Simulation summary

- gaseous BiH2(OiPr): PBE0-D3(BJ) coordination bond length Bi-H, central atom to ligand 1.802 Å, coordination bond length Bi-O, central atom to ligand 2.062 Å, intrinsic atomic orbital charge on the central Bi 0.73 e, QTAIM charge on the central Bi 1.20 e
- gaseous BiH, name: bismuth monohydride: ωB97X-D3(BJ) Bi–H separation 1.783 Å
- gaseous BiHMe2: PBE0-D3(BJ) coordination bond length Bi-H, central atom to ligand 1.794 Å, coordination bond length Bi-C, central atom to ligand 2.252 Å, intrinsic atomic orbital charge on the central Bi 0.58 e, QTAIM charge on the central Bi 0.91 e
- gaseous BiH2Br: PBE0-D3(BJ) coordination bond length Bi-H, central atom to ligand 1.790 Å, coordination bond length Bi-Br, central atom to ligand 2.599 Å, intrinsic atomic orbital charge on the central Bi 0.55 e, QTAIM charge on the central Bi 1.03 e